Computed values

F-substituted GaN(0001) (5.7 N per nm² → 3 F each, F/Ga_top = 3/4), 1.05 nm² cell by rev-vdW-DF2//r²SCAN+rVV10 (remark: a rebuilt layer, which a real surface needn't reach; the polar slab has an unscreened field) => E_vac(modified) − E_vac(unmodified), each relative to the potential deep in the slab 0.64 eV